Simulation summary

Within r2SCAN meta-GGA, CuMgO₂ (copper magnesium oxide) [Cmme] is found to have a magnetization M of 0.00 Bohr magnetons per atom.